gaseous Al(GeH3)Cl2 (name: dichloro(germyl)aluminium) was studied in G0W0@ωB97X-D3(BJ)//ωB97X-D3(BJ) (remark: not checked against measurements), where its binding energy of occupied level 2 (counted from the highest, with levels of like energy grouped) equals 11.9 eV, its binding energy of occupied level 3 (counted from the highest, with levels of like energy grouped) equals 12.2 eV, its binding energy of occupied level 4 (counted from the highest, with levels of like energy grouped) equals 12.5 eV, its binding energy of occupied level 5 (counted from the highest, with levels of like energy grouped) equals 12.6 eV, its binding energy of occupied level 6 (counted from the highest, with levels of like energy grouped) equals 12.8 eV and its binding energy of occupied level 7 (counted from the highest, with levels of like energy grouped) equals 12.8 eV.
An ordered monolayer of the carboxylic acid C3H6O2 (R-COOH → RCOO* + ½ H2, R = ethyl) on clean Al(111) (1-molecule cell, 3.63 molecules/nm²) was studied in rev-vdW-DF2 (remark: this kind of calculation missed its lab check; such changes were mostly too negative; a thicker slab binds a little more weakly), where its change in work function on coating equals -1.61 eV.
gaseous triplet RuH(tmm)(SH)(CO)2 (tmm: trimethylenemethane) was studied in ωB97X-D3(BJ) (remark: a species has a lower, rearranged form; a species is a high-lying triplet, not what would really form), where its dipole moment equals 3.39 D.
Within GGA-PBEsol, atomic B_ads on the (111) face of cubic copper (#225) (B adsorbed at a mid-terrace hcp site, coordinated to 3 terrace Cu atoms, on unreconstructed stepped (557) with 12.4 Å terraces and close-packed, square-microfacet A steps, one B every 7.6 Å along the step direction) is found to have a height above the unrelaxed terrace of 1.12 Å and a shortest B-Cu distance of 1.91 Å.
Within optB88-vdW//rev-vdW-DF2, AlI adsorbed on θ-CuAl2(101) (Al/Cu-terminated) (remark: the same calculation in rev-vdW-DF2 missed its lab check on binding energies) is found to have a harmonic free energy of adsorption at 10 Pa (200 °C) of -0.69 eV, a harmonic free energy of adsorption at 10 Pa (300 °C) of -0.45 eV and a harmonic free energy of adsorption at 10 Pa (400 °C) of -0.21 eV.
Within HSE, Br incorporated on the S sublattice (Br_S) in triclinic ordered GeSe0.25S0.75 (#2) (atomically ordered alloy, substitution at the 2i Wyckoff site, 3 neighbouring Ge atoms, average site–Ge distance 2.44 Å) (remark: this method missed its lab check) is found to have a transition level above valence band (+1/-1) of 1.44 eV and a transition level below conduction band (+1/-1) of 0.20 eV.
Within GGA-PBEsol, the band of the N-H stretch of weakly hydrogen-bonded NH bonded to two Si (2 modes per cell) at the reacting site after the step N-H* + N-Hf(NH2)3* → (N)2Hf(NH2)2* + NH3 (earlier: HfCl4 binds at N-H and loses Cl as HCl, then NH3 replaces the grafted group's Cl with NH2, releasing HCl (three times)) on β-Si3N4(0001) with 6.0 NH2/nm² and 6.0 NH/nm² (simulation cell of 1.5 nm²) (remark: not checked against measurements; the product may have lower forms) is found to have an infrared intensity (per cell, field normal to the surface) of 44 km/mol.
Within PBEsol ΔSCF on r²SCAN+rVV10 geometries, a surface Si atom (bonded to 3 O, and to O of the adsorbate; 1.7 Å below the adsorbate-free surface's top heavy atom) beside intact adsorbed OH on OH-terminated amorphous SiO2 (4.1 OH nm⁻²) (adsorption density 0.69 nm⁻²) (remark: its lab check passed, but had no case like this; one small patch, and a learned potential made the glass; the surface is metastable, as it has a lower form; a bond of the surface opens) is found to have a core-level Si 2p3/2 binding energy (from the vacuum level of the adsorbate-free surface, calibrated to one measured line) of 108.02 eV and a core-level Si 2p3/2 binding-energy shift (relative to the substrate's own line) of -0.57 eV.
Within ωB97M-V/C-PCM//B3LYP-D4, the aqueous oxidation of the Si-H bond of Si(GeH3)(SiH3)2-H (a cluster model of SiGe) by peracetic acid (3 further explicit waters, etchant at 1 mol/L, one-step oxidation) (remark: this method missed its lab check) is found to have a Gibbs energy of the transition state relative to the separated reactants (Si-O forms, H-O forms, Si-H breaks, O-O breaks and H transfer, 25 °C) of 156.3 kJ/mol.
Within r²SCAN+rVV10, a free-standing (-111) slab of monoclinic (P21/c) ZrO2 with 6 cation layers (bare slab, 2 In_Zr + 1 V_O per 44 Å² cell, In in the topmost cation layer) (remark: not checked against measurements) is found to have a solution energy (taking up bixbyite In2O3 and giving off monoclinic ZrO2) of 0.181 eV per In and a change on doping in the vacuum-level step (face near the dopants minus far face) of -0.49 eV.
Within TASK, a near-interface oxygen vacancy in the Al2O3/As-terminated In0.5Ga0.5As(001) stack (located 5.2 Å into the amorphous Al2O3 film from interface 1, the upper As-terminated (001) In0.5Ga0.5As surface, bonded to 3 Al atoms) (remark: one site in one model; not converged with the cell's size; a lower structure may be missing; the same calculation in HSE06 missed its lab check) is found to have an effective correlation energy U (charge +1) of -0.25 eV.
An O atom (bonded to 3 Ga; 3.58 Å from the defect) at an O vacancy (charge +2; the missing O was bonded to 3 Ga; nearest metals Ga at 2.0 Å, Ga at 2.2 Å, Ga at 2.2 Å, Ga at 3.1 Å and Ga at 3.6 Å) in non-crystalline Ga-Zn oxide of metal composition Ga:Zn = 5:1 was studied in r²SCAN (remark: not checked against measurements; a learned potential made the glass; without the cell's charged background, about 0.2 eV higher per unit of positive charge; with the core hole its sign may differ), where its initial-state O 1s binding-energy shift (relative to its element's mean in the defect-free film) equals -0.20 eV and its initial-state O 1s binding-energy shift (relative to the same atom without the defect) equals 0.07 eV.
Within r²SCAN+rVV10, the etch step (*Si)2SiBr2 + H2O(g) → (*Si)SiBr2(OH) + *SiH (H2O breaking the Si-Si back bond; once the site has reacted with 1 Br2) on silicon (100) surface in the 2×1 reconstruction with one bromine atom at each end of every dimer (in-plane cell area of 1.18 nm²) (remark: includes the strain of a crowded layer; one ligand starts as a bridge to another atom) is found to have a zero-point correction to the adsorption energy before reaction of 0.05 eV.
Rh incorporated on the Al sublattice (Rh_Al) in alpha-aluminium oxide (#167) (charge -1, spin 1/2, about C1 symmetry, nucleus: O with 3 Al at 1.82 to 1.98 Å and 1 Rh at 2.07 Å, 2.07 Å from the atom with the most spin) was studied in DD-PBE0 on HSE06 geometries, where its isotropic ¹⁷O hyperfine coupling a equals -13.3 MHz, its axial ¹⁷O hyperfine coupling b (A∥ = a + 2b) equals -2.56 MHz, its quadrupole coupling eQVzz/h of ¹⁷O equals 2.60 MHz and its net spin on the atom (in its Voronoi cell) equals 0.010 electrons.
Within GGA-PBEsol, layered hexagonal (held flat) Al0.67Sc0.33N with C on 2.08% of the anion sites and O on 2.08% of the anion sites (unstressed, disorder represented by a single Al32Sc16CN46O quasirandom cell) (remark: not checked against measurements) is found to have an energy relative to the wurtzite phase of 46.4 meV per formula unit.
Within HSE, Ge on Al's site next to Si on Al's site in wurtzite AlN (P63mc) (charge +1, spin 1/2, about Cs symmetry, nucleus: Al with 4 N at 1.88 to 1.90 Å, 3.16 Å from the atom with the most spin, mean of 2 alike) (remark: this charge is never the stable one; the isotropic part lacks core polarization) is found to have an isotropic ²⁷Al hyperfine coupling a of 12.4 MHz and an axial ²⁷Al hyperfine coupling b (A∥ = a + 2b) of 0.75 MHz.
Within HSE06 on r²SCAN geometries, an In atom (bonded to 6 O; 3.92 Å from the defect) at an O vacancy (charge +2; the missing O was bonded to 1 In, 1 Ga and 2 Zn; nearest metals Zn at 1.9 Å, Ga at 2.0 Å, Zn at 2.4 Å, In at 2.5 Å and Ga at 3.2 Å) in InGaZnO4 with an amorphous structure (remark: such values missed their lab check, which had only other elements; a learned potential made the glass) is found to have a quadrupole coupling C_Q of ¹¹⁵In of -133 MHz.
Within r²SCAN, Sn incorporated on the Ru sublattice (Sn_Ru) in tetragonal Ru2Al3 (#139) (remark: not checked against measurements) is found to have a solution energy (against bulk Sn and bulk Ru) of 2.77 eV.
An In atom (bonded to 5 O; to 4 O without the defect; 3.59 Å from the defect) at an O vacancy with one H 3.0 Å away (charge -1; as H on metal; the missing O was bonded to 1 Ga and 2 Zn; the metals nearest to the vacant site are Ga at 1.6 Å, Zn at 1.7 Å, Zn at 2.0 Å, Zn at 3.0 Å and Zn at 3.2 Å) in amorphous In-Ga-Zn oxide (In:Ga:Zn = 5:1:3) was studied in HSE06 on r²SCAN geometries (remark: such values missed their lab check, which had only other elements; a learned potential made the glass; it may ionize in a larger cell; metals trap two of the electrons, and in HSE06 such forms are almost never as stable as charge +1; the sign means little, as η is near 1), where its quadrupole coupling C_Q of ¹¹⁵In equals 286 MHz.
MoF6 adsorbed on the silicon-terminated (112) face of tetragonal MoSi2 already covered with 4.8 iodine atoms per square nanometer (A = 1.24 nm²) was studied in optB88-vdW//rev-vdW-DF2 (remark: the same calculation in rev-vdW-DF2 missed its lab check on clean surfaces; the surface itself rearranges; the layer rearranges into a higher form than its reference, and a lower one may exist; a ligand has nearly left the adsorbed molecule), where its adsorption energy (negative if bound) equals -1.23 eV and its change in adsorption energy from the clean surface (positive if weaker) equals 1.46 eV.
Within LAK with a full core hole on r²SCAN geometries, an O atom (neighbours In at 2.13 Å (which has 6 O), In at 2.14 Å (5 O), In at 2.16 Å (6 O)) in non-crystalline In-Ga oxide of metal composition In:Ga = 1:1 (quenched, defect-free, sample ID 5, 1 eV broadening applied, energy calibrant: measured ZnO peak) (remark: such values missed their lab check; a learned potential made the glass) is found to have an onset of the O K-edge absorption (where the cross-section reaches 0.25 Mb) of 531.37 eV, a centroid of the O K-edge absorption (over 528 to 548 eV) of 538.16 eV, a peak energy of the O K-edge absorption (1st of 3 peaks) of 533.1 eV, a peak energy of the O K-edge absorption (2nd of 3 peaks) of 538.3 eV and a peak energy of the O K-edge absorption (3rd of 3 peaks) of 540.4 eV.
Within harmonic transition-state theory on r²SCAN+rVV10//rev-vdW-DF2, SiCl2I2* dissociation to SiClI2* and Cl* on NiSi(010) with mixed Ni/Si termination (indexed with b < a < c) (remark: the same calculation in rev-vdW-DF2 missed its lab check on barriers; the path may rise further; only an estimate, as no saddle converged) is found to have a log10 of the forward rate constant in s⁻¹ (200 °C) of 10.0, a log10 of the forward rate constant in s⁻¹ (300 °C) of 10.4, a log10 of the forward rate constant in s⁻¹ (400 °C) of 10.6, a log10 of the backward rate constant in s⁻¹ (300 °C, per site at unit coverages) of -3.2 and a log10 of the reaction probability per collision from the gas (300 °C) of 0.0.
Within collision-limit rate theory on PBE0-D3(BJ)//ωB97X-D3(BJ), the abstraction reaction Al(CH3)2Cl + GeH3 → Al(CH3)2 + GeH3Cl in the gas phase (remark: no saddle was found, and the real rate may be far lower) is found to have a log10 of an upper bound on the rate constant in cm³ molecule⁻¹ s⁻¹ (100 °C, high-pressure limit) of -23.3, a log10 of an upper bound on the rate constant in cm³ molecule⁻¹ s⁻¹ (200 °C, high-pressure limit) of -20.4, a log10 of an upper bound on the rate constant in cm³ molecule⁻¹ s⁻¹ (300 °C, high-pressure limit) of -18.5 and a log10 of an upper bound on the rate constant in cm³ molecule⁻¹ s⁻¹ (400 °C, high-pressure limit) of -17.1.
Within r²SCAN+rVV10, a C atom (bonded to N and 3 C) of intact adsorbed Ta(NtBu)(NEt2)3 on bare C54-TiSi2(001) (coverage 0.64 per nm²) (remark: the thin slab distorts; the surface is metastable, as it has a lower form; partly dissociated, with a bond stretched by over 18%; at best metastable, as a reacted form is lower; a bond of the surface opens) is found to have a bond length C-N of 1.44 Å, a bond length C-C of 1.54 Å and a height above the adsorbate-free surface's top heavy atom of 3.7 Å.
Se incorporated on the F sublattice (Se_F) in trigonal yttrium oxide fluoride was studied in r²SCAN with HSE06 band edges (remark: an unsure finite-size correction; the host's gap may be too narrow; this method missed its lab check), where its transition level above valence band (+5/+3) equals 1.77 eV, its transition level below conduction band (+5/+3) equals 4.87 eV, its transition level above valence band (+3/+1) equals 1.83 eV and its transition level below conduction band (+3/+1) equals 4.81 eV.
Ag incorporated on the Ga sublattice (Ag_Ga) in gallium(III) arsenide (charge state -2) was studied in PBEsol (partly with r²SCAN force constants) + T-matrix (remark: not checked against measurements; the defect's scattering is probably a little low; a charged defect's resonance can depend on the cell's size), where its lowest resonant phonon-scattering frequency (sharp or broad, from the scattering phase shifts) equals 1.5 THz.
Within r²SCAN with semicore states, an O atom (bonded to 1 In, 1 Ga and 1 Zn at 1.82 to 2.11 Å) in amorphous multicomponent oxide with In, Ga and Zn cations in a mole ratio of 1:2:1 (sample 8, generated by quenching, no defect introduced) (remark: such values missed their lab check; a learned potential made the glass) is found to have a quadrupole coupling C_Q of ¹⁷O of 4.28 MHz.
Sc_i in a-SiN:H ([H] = 20 at.%) (charge +3, Fermi level at the gap centre, ⟨lowest-energy site⟩ averaged over the simulation cells) was studied in PBEsol on r²SCAN geometries (remark: not checked against measurements; the glass is a bond-switching model), where its solution energy (against bulk Sc) equals 0.65 eV and its solution energy (against a free Sc atom) equals -3.88 eV.
gaseous HfO(OH) (name: hydroxooxohafnium) was studied in binary-encounter-Bethe (BEB) theory on G0W0 levels//ωB97X-D3(BJ) (remark: not checked against measurements), where its electron-impact ionization rate coefficient (Maxwellian electrons, kT = 2 eV) equals 6.4e-16 m³/s, its electron-impact ionization rate coefficient (Maxwellian electrons, kT = 3 eV) equals 3.6e-15 m³/s, its electron-impact ionization rate coefficient (Maxwellian electrons, kT = 5 eV) equals 1.8e-14 m³/s and its electron-impact ionization rate coefficient (Maxwellian electrons, kT = 10 eV) equals 7.3e-14 m³/s.
Within r²SCAN with semicore states, an O atom (bonded to 4 In at 2.10 to 2.27 Å) in amorphous multicomponent oxide with In, Ga and Zn cations in a mole ratio of 10:1:1 (sample 6, generated by quenching, no defect introduced) (remark: such values missed their lab check; a learned potential made the glass) is found to have a quadrupole coupling C_Q of ¹⁷O of 2.17 MHz.
Within HSE06 (relaxed in HSE06), H at an interstitial site in amorphous In-Sn-Zn oxide (In:Sn:Zn = 3:1:2 at. ratio) (average over samples, Fermi energy at the conduction band bottom, with respect to ½H2) (remark: a learned potential made the glass; the activation energy is too high, to judge by measurements on In-Ga-Zn oxides) is found to have a lowest formation energy plus long-range migration barrier (charge +1) of -0.12 eV.
Within r²SCAN+rVV10, the band of the symmetric C-H stretch of CH3 bonded to Pt (3 modes per cell) at the reacting site after the step Pt(MeCp)Me3 → C9H15Pt* + H* (Pt(MeCp)Me3 dissociates at a C-H bond of the ring's methyl) on bare Ir(111) (1.0 nm² cell) (remark: such values missed their lab check in r2SCAN+rVV10; the product may have lower forms) is found to have a harmonic wavenumber of the band's lowest mode of 2999 cm-1 and a harmonic wavenumber of the band's highest mode of 3018 cm-1.